[r²SCAN] bcc Fe in Im-3m, (001) surface, 5.7 Å film: net spin moment = 2.95 μB/atom
[PBEsol] SmScIr4 in F-43m: net spin moment = 0.86 μB/atom
[PBE] cobalt (Co), (001)-cut slab, ca. 9 Å thick, outermost cobalt exchanged for ruthenium: net spin moment = 0.89 μB/atom
[PBE+U] LaCeO2Te in I4mm: net spin moment = 0.20 μB/atom
[revPBE] Ta2WSi6, (001) film, about 13 Å thick ({0001} on the underlying hexagonal axes), with V for the outermost Ta: net spin moment = 0.12 μB/atom
[r2SCAN+rVV10] C1b MnPtSb, (110) face, 8.8 Å thick layer: net spin moment = 1.38 μB/atom
[r²SCAN] rhombohedral Sr3CdIrO6 in R-3c, no. 167: net spin moment = 0.09 μB/atom
[PBE+D3(BJ)] O1-cobalt dioxide, ultrathin sheet, 3 ML: net spin moment = 0.32 μB/atom
[r²SCAN] CoNiAl2, (110)-cut slab, slab thickness of about 10 Å: net spin moment = 0.17 μB/atom